NaCuAl2O4 [R-3m, No. 166], SL with (m, n) = (1, 1) / GAM / elastic constant C11: 280.7 GPa / elastic constant C12: 113.7 GPa / elastic constant C13: 46.38 GPa / elastic constant C33: 245.7 GPa / elastic constant C44: -489.5 GPa / median energy of the optical transitions: 9.164 eV